DFT results

According to PBEsol+DMFT, a Ga$_\text{Ti}$ center in Ti$_2$C in I4$_1$/amd (1 in 16) has a highest long-lived on-site d-electron moment in the paramagnetic (PM) phase of 0.111 Bohr magnetons and an instantaneous d-shell moment (maximum over sites) of 1.570 Bohr magnetons.
According to r²SCAN, a neutral Ni$_\text{Co}$ center (next to 11 Co and 1 Ni) in Co$_8$Ni in I4/mmm (27-atom cell) has a DOS near E$_F$ (about ±0.4 eV) of 0.868 states/eV per atom, a spin polarisation near the Fermi level of -68.16 %, a total magnetization of the cell of 45.91 Bohr magnetons and a largest atomic spin magnetic moment of 1.978 Bohr magnetons.
At the HSE level, a Hf$_\text{Zr}$ center (next to 3 Si and 4 Zn) in Zr$_2$ZnSi in C2 (1 in 14) shows a DOS near E$_F$ (about ±0.4 eV) of 0.468 states/eV per atom.
At the HSE level, V$_8$Cr (100) in I4/mmm (17.7 Å film) shows a calculated band gap of 0.0 eV.
According to GGA-PBEsol, Cd$_4$Se$_2$STe in Cm has a volume of 29 Å^3/atom.
At the r2SCAN+D3(BJ)-ATM+SOC level, a neutral V$_\text{Ag}$ center (site 3 of 4) in Ag$_2$In in P-6m2 (48-atom cell) (remark: doubtful) shows a DOS near E$_F$ (about ±0.4 eV) of 0.245 states/eV per atom.
At the HSE12s level, a film with its surfaces parallel to the (001) planes of Mg$_3$PtPd (about 9 Å thick ({110} on the underlying tetragonal axes), with Ag for the outermost Mg) shows a calculated band gap of 0.0 eV.
At the HSE level, SrSnP2O8 in P-3 shows a calculated largest gap near E$_F$ of 5.865 eV and a calculated energy gap between occupied and unoccupied states of 5.865 eV. Experimentally, SrSnP2O8 (phase not stated) has an optical gap of 3.76 eV (UV absorption edge, UV-Vis absorption).
At the HSE level, Sc$_2$PdCu$_2$ (100) in I4/mmm (9.9 Å film) (remark: doubtful: it includes the strain energy of another functional's geometry) shows a surface energy γ of 1.7 J/m^2.
At the DFT-LDA level, MgCd$_2$Hg$_2$Te$_5$ (11-20) in R3m (6.9 Å film) (remark: doubtful: it includes the strain energy of another functional's geometry) shows a surface energy γ of 0.4 J/m^2.
At the r²SCAN level, an In$_\text{Zn}$ center (site 3 of 4) in Zn$_6$SSe$_5$ in Pmm2 (1 in 24) shows a substitutional energy of 1.7 eV.
At the MS0 level, a neutral F interstitial in GeSi7C7Sn in Pmm2 (32-atom cell) shows a DOS near E$_F$ (about ±0.4 eV) of 0.051 states/eV per atom.